Computed values

Task: estimate the HSE06 result for the neutral yttrium vacancy (VY) in Y$_2$Sc$_2$CSb$_2$ (I4/mmm) (35-atom cell, from the pure elements) (remark: doubtful: it includes the strain energy of another functional's geometry).
Answer: formation energy E$_f$ 1.84 eV

Task: estimate the HSE06 result for the (100) Ag$_2$B$_2$SSe$_3$ surface (C2) (9.0 Å film).
Answer: conduction band minimum below the vacuum level 3.66 eV

Task: estimate the HISS result for Ba$_2$Pd$_4$AuGe$_3$ (P$\bar{4}$m2).
Answer: DOS near E$_F$ (about ±0.4 eV) 0.388 states/eV per atom

Q: What does PBEsol give for the (100) MgMnCu$_2$S$_4$ surface (I$\bar{4}$2m) (5.3 Å film)?
A: The work function is 4.88 eV.